Within r2SCAN+rVV10, triclinic AgNaBr$_4$ in P-1 is found to have a magnetic moment of 0.00 μB per atom.
Within DFT (r2SCAN), tetragonal GaPdLa in I4$_1$md is found to have a density of 7.44 g/cm³ and a states at Fermi level of 0.72 per eV per atom.